DFT results

CaSi2B2O8 (No. 62)
functional: r2SCAN
E_form: -2.99 eV atom⁻¹

GaTiF7 (No. 74)
functional: r2SCAN
E_form: -3.27 eV atom⁻¹

YCu2ScTeSe3 (No. 156)
functional: HSE06
E_form: -1.27 eV atom⁻¹

Sr3Cu4Tc2O5S4 (No. 12)
functional: r2SCAN
E_form: -1.55 eV atom⁻¹